First-principles data

Task: estimate the r²SCAN result for Ni solute at the (11-23)[1-100] symmetrical tilt grain boundary in hcp Ru (solute swapped for a Ru atom 1.2 Å from the plane of the boundary, one per 0.83 nm² of boundary area) (remark: this method missed its lab check).
Answer: segregation energy ΔE_seg from a bulk Ru substitutional site (negative if bound) -0.38 eV